Simulation summary

compound, space group, theory, remark, result
Ag2ScAlO4 (silver scandium aluminum oxide), "R-3m, #166", MS-B86bl, doubtful, reciprocal of the direction-averaged inverse hole effective mass 1.083 m_e
Cs2BiF6, Fm-3m, GGA-PBEsol, -, longitudinal acoustic velocity (polycrystalline average) 2.006 km/s; aggregate shear-wave velocity V_S 0.995 km/s; Debye temperature Θ_D from the average sound velocity 118.3 K